{"formula": "FeIr3", "sg": "Pm-3m", "case": "Cu substituting for Fe, 1 in 8", "xc": "PBEsol+DMFT", "largest screened d-shell local moment in the paramagnetic phase [Bohr magnetons]": 1.157, "maximum instantaneous local moment of a d shell [Bohr magnetons]": 2.163}